DFT results

I bound to the Ir vacancy in tetragonal iridium(IV) oxide in #136 (I coordinated by 6 O) was studied in r2SCAN, where its vibrational energy ħω of I in the fixed host (lowest of three modes) equals 22 meV, its vibrational energy ħω of I in the fixed host (middle of three modes) equals 26 meV and its vibrational energy ħω of I in the fixed host (highest of three modes) equals 26 meV.